When rhombohedral PdNiBr6 (R-3, rhombohedral) is calculated with LDA+U (remark: not the ground state), the net magnetic moment μ is 0.3 μB per atom.